Computed values

Calculations on CoSeBr in Pmmn with rVV10 yield a mean atomic volume of 21.7 A^3/atom.
With PET-OMat-S (machine-learned potential), we obtain for MnPd6Sb in P4/mmm a mean atomic volume of 15.8 A^3/atom.